Calculated properties

dimolybdenum nitride (Mo2N) [P42/mnm] by GGA-PBEsol → lowest optical phonon at the zone centre (negative if imaginary) -97.53 cm⁻¹
PdAuSnSb [P3m1] by GGA-PBEsol → lowest optical phonon at the zone centre (negative if imaginary) 65.90 cm⁻¹, resistivity from phonons at 300 K (in the basal plane) 12.81 μΩ cm, resistivity from phonons at 300 K (along c) 20.42 μΩ cm, electron-phonon coupling constant λ 0.501, electrons' mean free path at 300 K 8.388 nm